Simulation summary

r²SCAN predicts that a neutral Ni-on-Yb antisite in YbNi2 (Fd-3m) (24-atom cell) (remark: 4f moments left out) has an electronic density of states near the Fermi level (within about 0.4 eV) of 0.808 states/eV per atom, a spin polarization near the Fermi level of -36.53 %, a net magnetic moment of the simulation cell (spin only) of 4.246 Bohr magnetons and a largest atomic spin magnetic moment of 0.623 Bohr magnetons.